Computed values

When the etch step (*Si)SiF3 + H2O(g) → *SiH + SiF3(OH)(g) (H2O breaking the last Si-Si back bond; once the site has reacted with 2 F2) on fluorine-terminated silicon (111) with one Si-F bond per top-layer atom (in-plane cell area of 1.15 nm²) is calculated with r2SCAN+rVV10 (remark: an adsorbed atom starts beneath the surface; may include the relief of strain in an etched pit; other bonds change too), the Δμ_⊥ per cell (outward positive, post-step minus pre-step surface, any gas product gone) is 0.10 e Å.